First-principles data

With PBEsol, we obtain for Cu<sub>4</sub>PdSb (space group F-43m) (+1.12% shear strain between [001] and [110]) a lowest Γ-point phonon frequency excluding acoustic modes (imaginary reported as negative) of 35.45 cm^-1.
Calculations on Sr2BaPbS4 (space group P2/m) with PBEsol yield a lowest Γ-point phonon frequency excluding acoustic modes (imaginary reported as negative) of 41.93 cm^-1, a mean electronic dielectric constant ε<sub>∞</sub> of 6.079 and a polarization-averaged long-wavelength refractive index of 2.466.
With HSE06, we obtain for SbTeY<sub>2</sub> (space group P4/mmm) (on the lattice of In2SbTe) a lowest Γ-point phonon frequency excluding acoustic modes (imaginary reported as negative) of 56.16 cm^-1.
With WC, we obtain for NiPRh (space group F-43m) a lowest Γ-point phonon frequency excluding acoustic modes (imaginary reported as negative) of 246.6 cm^-1.
Calculations on AuMoRu (space group I4mm) with r2SCAN yield a lowest Γ-point phonon frequency excluding acoustic modes (imaginary reported as negative) of 97.16 cm^-1.
Calculations on CaTlO6Br (space group P312) with GAM yield a lowest Γ-point phonon frequency excluding acoustic modes (imaginary reported as negative) of 47.23 cm^-1.
Calculations on CGe<sub>5</sub>Si<sub>2</sub> (space group Pmm2) with PBEsol yield a lowest Γ-point phonon frequency excluding acoustic modes (imaginary reported as negative) of 70.23 cm^-1.
With optPBE-vdW, we obtain for tetradymite-type Sb<sub>2</sub>SeTe<sub>2</sub> (+4.5% shear strain between [1-100] and [0001]) a lowest Γ-point phonon frequency excluding acoustic modes (imaginary reported as negative) of 40.49 cm^-1.
With SevenNet-l3i5 (machine-learned potential), we obtain for PdAuCu (space group I4mm) a lowest Γ-point phonon frequency excluding acoustic modes (imaginary reported as negative) of 106.9 cm^-1.
Calculations on S<sub>4</sub>Se<sub>2</sub>Ti<sub>2</sub>Zr (space group P3m1) (-1% biaxial strain in the (0001) plane) with rVV10 yield a lowest Γ-point phonon frequency excluding acoustic modes (imaginary reported as negative) of 25.16 cm^-1.
Calculations on carbon dioxide (space group Pa-3) (at 6 GPa) with HSE06+D3 yield a lowest Γ-point phonon frequency excluding acoustic modes (imaginary reported as negative) of 106.0 cm^-1.
Calculations on Li2BaSrSb2 (space group P-3m1) with SevenNet-l3i5 (machine-learned potential) yield a lowest Γ-point phonon frequency excluding acoustic modes (imaginary reported as negative) of 58.52 cm^-1.